Calculated properties

GaAlAs₂ (gallium aluminum arsenide) (R3m), (112̄0) face, slab thickness = 6.0 Å; hybrid DFT (HSE06); calculated band gap 0.9 eV
Zn₄Sn₂SiGeO₁₂ (R3); DFT (PBE) (remark: doubtful: the cell and its end members may not have kept one structure); formation energy referenced to the R3 phases of Zn₂SnGeO₆ and Zn₂SnSiO₆ 3.034 meV per atom
RuWO₅ (ruthenium tungsten oxide) (Amm2); DFT (LDA); mean density of states in a window of roughly ±0.4 eV centred on E_F 0.263 states/eV per atom
CsCNS (Pnma); hybrid DFT (HSE06); calculated maximum bandgap in the neighbourhood of the Fermi energy 5.447 eV; calculated gap between the highest occupied and lowest unoccupied levels 5.447 eV
TaNbO₅ (tantalum niobium oxide) (P1̄); WC (remark: doubtful: it includes the strain energy of another functional's geometry); heat of formation -3.0 eV atom⁻¹
CdZn5S6 (P3m1), neutral Zn vacancy (site 2 of 5), 36-atom cell; DFT (LDA) (remark: doubtful); net spin magnetic moment per cell 0.247 Bohr magnetons; maximum local spin moment 0.039 Bohr magnetons
NbTaC (niobium tantalum carbide) (P3m1), (112̄0) face, slab thickness = 6.3 Å; DFT (PBE); surface formation energy 3.3 J m⁻²
CoMg₄O₅ (cobalt magnesium oxide) (Immm); MACE-MPA-0 (machine-learned potential); VRH shear modulus G 88.02 GPa; aggregate Young's modulus Y (VRH) 220.4 GPa; highest zone-center phonon frequency of the computed cell 515.7 1/cm